Calculated properties

LAK on r²SCAN geometries gives an In atom (bonded to 5 O at 2.05 to 2.18 Å) in amorphous In-Zn oxide (In:Zn = 5:1) (defect-free, quenched sample 5) (remark: such values missed their lab check, which had only other elements; a learned potential made the glass) a nuclear quadrupole interaction constant C_Q(¹¹⁵In) of 192 MHz.
LAK on r²SCAN geometries gives an In atom (bonded to 6 O; 3.81 Å from the defect) at an O vacancy holding one H (charge -1; as H on metal; the missing O was bonded to 3 In and 1 Ga; nearest metals Ga at 1.7 Å, In at 1.9 Å, In at 2.4 Å, In at 2.5 Å and In at 3.6 Å) in indium gallium oxide (amorphous, 3 In per 1 Ga) (remark: such values missed their lab check, which had only other elements; a learned potential made the glass; it may ionize in a larger cell; metals trap two of the electrons, and in HSE06 such forms are almost never as stable as charge +1) a nuclear quadrupole interaction constant C_Q(¹¹⁵In) of -304 MHz.
LAK on r²SCAN geometries gives an In atom (bonded to 5 O at 2.11 to 2.34 Å) in indium gallium oxide (amorphous, 1 In per 2 Ga) (no defects, quench #6) (remark: such values missed their lab check, which had only other elements; a learned potential made the glass) a nuclear quadrupole interaction constant C_Q(¹¹⁵In) of 223 MHz.
r2SCAN meta-GGA predicts that an In atom (bonded to 6 O; 3.19 Å from the defect) at an O vacancy holding two H (charge +2; as one H on metal and a hydroxyl; the missing O was bonded to 1 In and 2 Ga; nearest metals Ga at 2.0 Å, Ga at 2.1 Å, In at 2.4 Å, In at 3.0 Å and Ga at 3.7 Å) in indium gallium oxide (amorphous, 2 In per 1 Ga) (remark: such values missed their lab check, which had only other elements; a learned potential made the glass; the sign means little, as η is near 1) has a nuclear quadrupole interaction constant C_Q(¹¹⁵In) of 263 MHz and an asymmetry ηQ of the quadrupole coupling tensor of 0.97.
LAK on r²SCAN geometries gives an In atom (bonded to 5 O at 2.08 to 2.19 Å) in amorphous In-Zn oxide (In:Zn = 2:1) (defect-free, quenched sample 5) (remark: such values missed their lab check, which had only other elements; a learned potential made the glass; the sign means little, as η is near 1) a nuclear quadrupole interaction constant C_Q(¹¹⁵In) of -154 MHz.
LAK on r²SCAN geometries gives an In atom (bonded to 5 O; 3.24 Å from the defect) at an O vacancy (charge +2; the missing O was bonded to 2 In and 1 Ga; nearest metals In at 2.5 Å, Ga at 2.6 Å, In at 2.6 Å, In at 3.2 Å and In at 3.5 Å) in amorphous In-Ga-Zn oxide (In:Ga:Zn = 4:1:1) (remark: such values missed their lab check, which had only other elements; a learned potential made the glass) a nuclear quadrupole interaction constant C_Q(¹¹⁵In) of -189 MHz.
LAK on r²SCAN geometries predicts that an In atom (bonded to 6 O; 2.79 Å from the defect) at interstitial H (charge +1; as a hydroxyl; nearest metals Zn at 2.4 Å, In at 2.5 Å, Zn at 2.7 Å, In at 2.8 Å and Ga at 2.8 Å) in amorphous In-Ga-Zn-O (In:Ga:Zn = 3:1:2) (remark: such values missed their lab check, which had only other elements; a learned potential made the glass) has a nuclear quadrupole interaction constant C_Q(¹¹⁵In) of -210 MHz.
r²SCAN with semicore states gives an In atom (bonded to 6 O at 2.08 to 2.58 Å) in amorphous In-Ga-Zn-O (In:Ga:Zn = 10:1:1) (no defects, quench #5) (remark: such values missed their lab check, which had only other elements; a learned potential made the glass) a nuclear quadrupole interaction constant C_Q(¹¹⁵In) of -362 MHz.
HSE06 on r²SCAN geometries gives an In atom (bonded to 5 O and 1 H; to 5 O without the defect; 2.02 Å from the defect) at interstitial H (charge -1; as H on metal; nearest metals In at 1.8 Å, In at 2.0 Å, Ga at 3.1 Å, Ga at 3.5 Å and Ga at 3.7 Å) in indium gallium oxide (amorphous, 1 In per 1 Ga) (remark: such values missed their lab check, which had only other elements; a learned potential made the glass; usually not the lowest form at this charge) a nuclear quadrupole interaction constant C_Q(¹¹⁵In) of 236 MHz.
r2SCAN meta-GGA predicts that an In atom (bonded to 4 O; to 5 O without the defect; 2.17 Å from the defect) at an O vacancy (charge +2; the missing O was bonded to 1 In and 2 Zn; nearest metals Zn at 2.0 Å, Zn at 2.1 Å, In at 2.2 Å, Zn at 3.4 Å and Zn at 3.6 Å) in indium zinc oxide (amorphous, 1 In per 1 Zn) (remark: such values missed their lab check, which had only other elements; a learned potential made the glass) has a nuclear quadrupole interaction constant C_Q(¹¹⁵In) of 293 MHz and an asymmetry ηQ of the quadrupole coupling tensor of 0.68.
r2SCAN meta-GGA predicts that an In atom (bonded to 5 O; to 6 O without the defect; 2.24 Å from the defect) at an O vacancy (charge +2; the missing O was bonded to 4 In; nearest metals In at 2.2 Å, In at 2.6 Å, In at 2.7 Å, In at 2.8 Å and In at 3.6 Å) in amorphous In2O3 (remark: such values missed their lab check, which had only other elements; a learned potential made the glass; includes a lasting rearrangement of the glass) has a nuclear quadrupole interaction constant C_Q(¹¹⁵In) of 163 MHz and an asymmetry ηQ of the quadrupole coupling tensor of 0.34.
LAK on r²SCAN geometries gives an In atom (bonded to 6 O at 2.08 to 2.39 Å) in amorphous In-Ga-Zn-O (In:Ga:Zn = 3:1:1) (no defects, quench #8) (remark: such values missed their lab check, which had only other elements; a learned potential made the glass) a nuclear quadrupole interaction constant C_Q(¹¹⁵In) of -224 MHz.
r²SCAN with semicore states predicts that an In atom (bonded to 5 O at 2.06 to 2.20 Å) (the higher in coupling of 2 such) in amorphous In-Ga-Zn-O (In:Ga:Zn = 3:2:1) (no defects, quench #8) (remark: such values missed their lab check, which had only other elements; a learned potential made the glass) has a nuclear quadrupole interaction constant C_Q(¹¹⁵In) of 316 MHz.
r2SCAN meta-GGA gives an In atom (bonded to 6 O; 3.84 Å from the defect) at an O vacancy with one H 2.9 Å away (charge -1; as H on metal; the missing O was bonded to 2 In and 2 Ga; the metals nearest to the vacant site are Zn at 0.9 Å, In at 2.2 Å, In at 2.4 Å, Ga at 2.6 Å and Zn at 3.4 Å) in amorphous In-Ga-Zn-O (In:Ga:Zn = 2:3:1) (remark: such values missed their lab check, which had only other elements; a learned potential made the glass; metals trap two of the electrons, and in HSE06 such forms are almost never as stable as charge +1) a nuclear quadrupole interaction constant C_Q(¹¹⁵In) of -258 MHz and an asymmetry ηQ of the quadrupole coupling tensor of 0.29.
LAK on r²SCAN geometries predicts that an In atom (bonded to 5 O; 3.53 Å from the defect) at interstitial H (charge +1; as a hydroxyl; nearest metals Zn at 2.3 Å, Ga at 2.5 Å, Zn at 2.5 Å, In at 2.7 Å and Ga at 2.9 Å) in amorphous In-Ga-Zn-O (In:Ga:Zn = 2:1:2) (remark: such values missed their lab check, which had only other elements; a learned potential made the glass) has a nuclear quadrupole interaction constant C_Q(¹¹⁵In) of 224 MHz.
r2SCAN meta-GGA gives an In atom (bonded to 6 O; 2.54 Å from the defect) at interstitial H (charge +1; as a hydroxyl; nearest metals Zn at 2.2 Å, In at 2.5 Å, Zn at 2.5 Å, In at 2.5 Å and In at 2.6 Å) in amorphous In-Ga-Zn-O (In:Ga:Zn = 5:1:6) (remark: such values missed their lab check, which had only other elements; a learned potential made the glass) a nuclear quadrupole interaction constant C_Q(¹¹⁵In) of 153 MHz and an asymmetry ηQ of the quadrupole coupling tensor of 0.52.